Calculated properties

Within DFT-r2SCAN, Ag diffusion along the Σ3 (112)[1-10] symmetric tilt grain boundary in fcc Rh (remark: this method missed its lab check) is found to have a sum of migration energy along [1-10] and any defect formation energy of 2.43 eV, a sum of migration energy along [11-1] and any defect formation energy of 2.64 eV, an activation energy in the easiest direction minus the bulk value of -1.02 eV and a minimum Qgb plus segregation energy, relative to lattice diffusion of -1.39 eV.

a shorted capacitor of polar (Pca21) Hf0.5Zr0.5O2 (001) between V-ended VN(111) electrodes (8 cation planes thick, ordered alloy, rock-salt VN strained to fit the film, abrupt single-domain model, polarization counted from cubic fluorite) was studied in LDA on r2SCAN+rVV10 geometries (remark: the same calculation in r2SCAN+rVV10 missed its lab check; includes any change in the interface's bonding), where its change in electron Schottky barrier height on polarization reversal (P away from minus toward the electrode) equals -0.48 eV.

the surface reaction HCOOH_ads → COOH_ads + H_ads on Mo(110) with 5.3 × 10¹⁴ cm⁻² of preadsorbed I (in-plane cell area 1.12 nm²) was studied in RPBE//rev-vdW-DF2 (remark: the barrier may be too high, as the path starts above the reactants' lowest state; the layer rearranges into a higher form than its reference, and a lower one may exist), where its reverse barrier height, Eb,rev, from products at infinite separation on the surface equals 0.92 eV and its transition-state energy relative to that on the clean surface, both referenced to the gas phase equals 1.08 eV.

An N atom (bonded to 2 C and Ga, and to Ga of the surface) of intact adsorbed Ga(NMe2)3 on amorphous InGaZnO4 surface at a coverage of 6.9 OH per nm² (0.86 nm⁻² coverage) was studied in HSE06 ΔSCF on r2SCAN+rVV10 geometries (remark: its lab check passed, but had no case like this; one small patch, and a learned potential made the glass; the surface is metastable, as it has a lower form; a bond of the surface opens), where its N 1s core ionization energy (relative to the vacuum level of the surface with no adsorbate, calibrated using one experimental peak) equals 404.21 eV.

Within DFT-PBEsol, the band of the Hf-N stretch of NH2 bonded to Hf (the lower in wavenumber of 2 such; one mode per cell) at the reacting site after the step N-HfCl2(NH2)* + NH3 → N-HfCl(NH2)2* + HCl (earlier: HfCl4 binds at N-H and loses Cl as HCl, then NH3 replaces the grafted group's Cl with NH2, releasing HCl) on β-Si3N4(0001) with 6.0 NH2/nm² and 6.0 NH/nm² (in-plane cell area of 1.5 nm²) (remark: not checked against measurements; the product may have lower forms; less sure, as it couples to atoms that were held) is found to have a surface-normal component of the infrared intensity per cell of 3.7 km/mol.

Hg on Al's site in α-Al2O3 [R-3c] (net spin 1 μB at charge +2 and 2 μB at charge +1) was studied in DD-r2SCAN + one-dimensional multiphonon theory with HSE06 coupling (remark: other routes probably dominate; depends on where the coupling is taken; such values missed their lab check badly, and real capture can be far faster), where its hole trapping cross-section at 300 K, direct multiphonon mechanism, trap charge +1 before capture equals 9.6e-21 cm².

Within DD-r2SCAN, the Pt(Si)-Li(i) complex in c-Si (spin magnetic moments of 1 and 2 μB in charge states 0 and -1, respectively) (remark: the spin is unsure) is found to have a mass-weighted displacement ΔQ between charge states 0 and -1 of 1.47 amu^½ Å and a max. atomic displacement, 0/-1 of 0.09 angstrom.

the aqueous silicon oxynitride etch step in which water breaks the Si-N bond of the model cluster Si(OSiH3)3-NHSiH3 with the help of NH3 (3 added explicit waters, c(etchant) = 1 mol/L, along the associative path) was studied in LC-ωPBE-D3(BJ)/SMD//B3LYP-D4 (remark: this method missed its lab check; ωB97M-V's Si-N barriers are far below those from measured etch rates), where its activation free energy at 25 °C (largest rise from the reactants or any earlier minimum) equals 54.9 kJ mol⁻¹ and its lg(k/s⁻¹) per bond from Eyring theory at 25 °C and c(etchant) = 1 mol/L equals 3.2.

Within HISS, Ba on Hf's site next to a vacancy of O in monoclinic HfO2 [P21/c] (on the O site with 3 Hf neighbours at a mean 2.08 Å, net spin 0 μB at charge +2 and 1 μB at charge +1) (remark: one charge is never the lowest (negative U); one vibration describes it poorly; from an extrapolated curve; such values missed their lab check) is found to have a dimensionless Huang–Rhys coupling constant S for the defect relaxing in charge state +2 from its charge +1 geometry of 53.

Within binary-encounter-Bethe (BEB) theory on G0W0 levels//ωB97X-D3(BJ), gaseous Se(NH2)(OtBu) (name: amido(tert-butoxo)selenium) (remark: not checked against measurements) is found to have an electron energy at which the ionization cross section peaks of 73 eV.

Within HSE06 ΔSCF on r2SCAN geometries, a Ga atom (with a share of the trapped electrons; neighbours O at 1.88, 1.88 and 1.89 Å; nearest metal Ga at 2.39 Å; 1.35 Å from the defect) at an O vacancy (charge 0; the missing O was bonded to 3 Ga; nearest metals Ga at 1.4 Å, Ga at 1.9 Å, Ga at 2.7 Å, Zn at 3.2 Å and Ga at 3.5 Å) in amorphous gallium-zinc oxide (2:1 Ga:Zn) (remark: not checked against measurements; a learned potential made the glass) is found to have a Ga 2p core-level shift (CLS) from the mean Ga binding energy in the pristine film of -0.75 eV.

Within harmonic transition-state theory on r2SCAN+rVV10//rev-vdW-DF2, (CH3)2NNH2* dissociation into CH3N(CH2)NH2* + H* on the Ru(0001) surface at an acac coverage of 2.5 nm⁻² (1.59 nm² cell, acac: acetylacetonate) (remark: the same calculation in rev-vdW-DF2 missed its lab check on clean surfaces' barriers; any barrier to entering the layer is left out; may be too fast, as any rise to the separated fragments isn't counted) is found to have a log10 of the reactive uptake coefficient at 300 °C, excluding site blocking by the layer of 0.0.

Within DFT-PBEsol, Ta randomly substituted for Zr in ZrN [Fm-3m, no. 225] (Zr-site fraction 6%, overall site fraction 2.9/100) is found to have a g(EF), electronic density of states per atom at the Fermi level of 0.30 states/(eV atom).

layered hexagonal (held flat) AlN with Mg on 12.5% of the cation sites and W on 4.17% of the cation sites (stress-free, one quasi-random Al40Mg6W2N48 cell) was studied in DFT (LDA) (remark: not checked against measurements), where its energy difference from the wurtzite phase, E − E_wurtzite equals 92.7 meV per formula unit.

an unsaturated bond on a Si atom bonded to three N atoms, close to the interface of Si3N4 on the polar faces of Al0.25Ga0.75N (5.1 Å into the amorphous Si3N4 from interface 2, the N face, (000-1), of Al0.25Ga0.75N against Si3N4, total charge 0, reaction: among the atoms of Si-H + NH3, a step that breaks Si-H, Si-H and N-H and forms Si-H, Si-H and H-N) was studied in RPBE (remark: one path at one site in one model; not checked against measurements), where its initial-state energy relative to the isolated neutral passivated site and gas-phase NH3 equals 1.34 eV and its FS energy vs. lone neutral passivated center and NH3(g) equals 1.34 eV.

The Hf(i) defect in m-ZrO2 (in the lowest-lying minimum on its diffusion path) was studied in DFT-r2SCAN (remark: a rival form or path lies close; not checked against measurements), where its algebraically smallest eigenvalue of Pij, the elastic dipole tensor, in the +2 charge state with EF at the valence-band edge (positive if the crystal expands) equals 7.8 eV, its P2 (principal elastic dipole components ordered P1 ≤ P2 ≤ P3, positive = expansive), q = +2, EF = E_VBM equals 22.1 eV and its elastic dipole tensor, max. principal value (q = +2, EF at VBM, > 0 for expansion) equals 23.8 eV.

Within a mean-field microkinetic model on rev-vdW-DF2 (worse than guessing on published processes), thermal AB-cycle ALD of NiAl (A = Ni(CO)4, B = Al(CH3)3) on Al-terminated NiAl(100) (doses: 10 Pa for 2 s then 100 Pa for 10 s, with 5 s purges) (remark: this model missed its lab check; growth from the precursor alone may be false; the model has no sink for the precursor's carbon, so any that stays limits growth; saturation is unsure, as dense layers rebuild the surface; no growth of NiAl, with solid C favoured; that may be false, as this functional puts deposition too far uphill; the precursor alone deposits more if its residues can form a compound; not yet steady) is found to have a net Al atom uptake per ALD cycle at 100 °C of 0.00 atoms/nm², a net Ni atom uptake per ALD cycle at 100 °C of 0.00 atoms/nm², a net Al atom uptake per ALD cycle at 300 °C of 0.036 atoms/nm² and a net Ni atom uptake per ALD cycle at 300 °C of 0.00 atoms/nm².

A Zn atom (bonded to 5 O; 3.38 Å from the defect) at an O vacancy holding one H (charge +1; as H on metal; the missing O was bonded to 4 In; nearest metals In at 2.0 Å, In at 2.3 Å, In at 2.5 Å, In at 2.9 Å and Zn at 3.4 Å) in amorphous indium-zinc oxide (5:1 In:Zn) was studied in HSE06 on r2SCAN geometries (remark: such values missed their lab check; a learned potential made the glass), where its ⁶⁷Zn quadrupolar coupling constant C_Q equals 25.7 MHz.

Within PBEsol on HSE06 geometries, the Ga(As)-Si(As) complex in zinc-blende GaAs (charge 0, spin 1/2, about C1 symmetry, nucleus: Ga with 3 As at 2.43 to 2.47 Å and 1 Ga at 2.52 Å, 2.52 Å from the atom with the most spin) (remark: sensitive to the k-mesh; the isotropic part lacks core polarization) is found to have an isotropic hyperfine parameter a(⁶⁹Ga) of 166 MHz and a dipolar hyperfine coupling T(⁶⁹Ga) (A∥ = A_iso + 2T) of 34.7 MHz.

The F(O)-V(O) complex in α-quartz SiO2 (total spin moment of 1 μB in the +2 charge state and 0 μB in the +1 charge state, with a metastable structure in the +1 charge state) was studied in DD-r2SCAN (remark: one charge is never the lowest (negative U); the pair isn't bound at some charges; such barriers missed their lab check, and real ones can be far lower), where its height of the crossing point above the initial-state minimum in the configuration coordinate diagram, hole capture at q = +1 equals 1.88 eV and its Marcus activation energy for hole capture by the defect in charge state +1 equals 0.76 eV.

A freestanding 3.1-nm-thick (0001)-oriented thin film of Al3Ir [P6_3/mmc, no. 194] (24 atomic planes thick, aluminum outermost on each side, initially 1.32 Å from the aluminum–iridium plane beneath) was studied in PBEsol on rescaled r2SCAN geometries (remark: this method missed its lab check on elements' work functions), where its work function Φ equals 3.77 eV.

The Hg(Si) defect in 4H-SiC (4H polytype, charge 0, spin 1, on the hexagonal site of Si, about Cs symmetry, nucleus: Hg with 4 C at 2.12 to 2.21 Å, part of the defect, 2.21 Å from the atom with the most spin) was studied in DD-PBE0 on HSE06 geometries (remark: the isotropic part lacks core polarization), where its A_iso(¹⁹⁹Hg) equals -775 MHz and its anisotropic ¹⁹⁹Hg hyperfine constant b (A∥ = a + 2b) equals -90.4 MHz.

V_O+H near the interface of Al2O3 and As-terminated In0.5Ga0.5As(001) (5.2 Å inside the amorphous Al2O3 layer from interface 1, the top As-terminated (001) In0.5Ga0.5As face) was studied in DFT-HSE06 (remark: one site in one model), where its net magnetic moment (spin only) in charge state +1 equals 0.00 μ_B, its shortest interatomic distance from the H atom to a bonded neighbour, Al, charge state +1 equals 1.698 angstrom and its IAO charge of the H atom, charge state +1 equals -0.26 e.

the reaction Ir(EtCp)(cod)* → Ir(cyclo[CCH2CH2CHCHCH2CH2CH])(EtCp)* + H* on Ir(111) precovered with 5.6 CO per nm² (1.61 nm² cell, cod: 1,5-cyclooctadiene) was studied in r2SCAN+rVV10//rev-vdW-DF2 (remark: the same calculation in rev-vdW-DF2 missed its lab check on clean surfaces' barriers; the barrier may be too high, as the path starts above the reactants' lowest state; any barrier to entering the layer is left out), where its transition-state energy relative to the gas-phase reactant equals -0.82 eV.

The Al(Ga)-Mg(Ga) complex in alpha-GaN (charge 0, spin 1/2, about C1 symmetry, nucleus: N with 3 Ga at 1.90 to 1.91 Å and 1 Mg at 2.04 Å, 3.34 Å from the atom with the most spin) was studied in DFT-HSE06 (remark: may not be the lowest state of this charge; not fully relaxed; the cell is far too small for this state), where its site-projected net spin of p character (PAW sphere) equals 0.023 electrons.

Within rev-vdW-DF2 on r2SCAN+rVV10 geometries, the reaction Hf-O + H2S → Hf-SH + H-O of one molecule with one Hf-O bond in HfSiO4 glass (3-bond average, typical sites) (remark: barely checked against measurements; a learned potential made the glass; probably about 0.2 eV too low, to judge by coupled cluster on molecules; the search is unsure in glasses with a metal; many such bonds gave no path; at some sites the attacked bond doesn't fully break; at some sites it includes a lasting rearrangement of the glass) is found to have a TS energy (relative to the isolated molecule and bare glass) of 1.67 eV.

Within transition-state theory on ωB97M-V//PBE0-D3(BJ), the gas-phase reaction SnH3Ph → SnH2 + C6H6 (remark: not checked against measurements) is found to have a log10 of the first-order rate coefficient at the high-pressure limit, in s⁻¹, at 200 °C of -11.5, a log10 of the first-order rate coefficient at the high-pressure limit, in s⁻¹, at 300 °C of -7.1 and a log10 of the first-order rate coefficient at the high-pressure limit, in s⁻¹, at 400 °C of -4.0.

Within PBE0-D4//rev-vdW-DF2, solid Zr(C9H15N2Si)4 (C9H15N2Si has SMILES Cc1cc[n-]c(=N[Si](C)(C)C)c1) (molecular crystal, space group P-1, Z = 4 in the primitive cell) (remark: the same calculation in rev-vdW-DF2 missed its lab check on differences between like compounds) is found to have a vibrationless sublimation energy Δ_subE at 0 K of 158.7 kJ mol⁻¹, an enthalpy of sublimation at 298 K, estimated as the static sublimation energy minus 2RT of 153.8 kJ mol⁻¹ and a D4 term of the sublimation energy excluding zero-point and thermal effects of 199.0 kJ mol⁻¹.

Li on Al's site next to Zn on Al's site in wurtzite AlN [P63mc] (in its lowest form at each charge) was studied in DFT-r2SCAN (remark: the pair may not be bound; not checked against measurements), where its algebraically smallest eigenvalue of Pij, the elastic dipole tensor, in the -2 charge state with EF at the valence-band edge (positive if the crystal expands) equals -5.5 eV, its P2 (principal elastic dipole components ordered P1 ≤ P2 ≤ P3, positive = expansive), q = -2, EF = E_VBM equals 18.8 eV and its elastic dipole tensor, max. principal value (q = -2, EF at VBM, > 0 for expansion) equals 19.0 eV.

Within PBEsol on rescaled r2SCAN geometries, a free-standing 1.17 nm thick (10-10) film of Pd2Al3 [P-3m1] (10 atomic layers, both faces Al-terminated) is found to have a g(EF), electronic density of states per atom at the Fermi level of 0.251 states/(eV atom).

the aqueous equilibrium [Rh(H2O)6]³⁺ + C2H4NO2⁻ ⇌ [Rh(C2H4NO2)(H2O)4]²⁺ + 2 H2O (ligand, in any protonation state: glycinate) was studied in PBE0-D3(BJ)/SMD//B3LYP-D4 with no outer waters (remark: the same calculation in ωB97M-V/SMD missed its lab check; the method's mean absolute error on like measurements is 10.0 log units), where its lg K for complex formation at 25 °C equals 33.0.

the dissociation SiH4* → SiH3* + H* on the mixed Ru/Si-terminated RuSi(110) surface (CsCl structure) precovered with 2.1 tmm per nm² (0.97 nm² cell, tmm: trimethylenemethane) was studied in rev-vdW-DF2 (remark: this method missed its lab check on clean surfaces' barriers; the clean surface's value is doubtful), where its transition-state energy relative to that on the clean surface, both referenced to the gas phase equals -0.09 eV.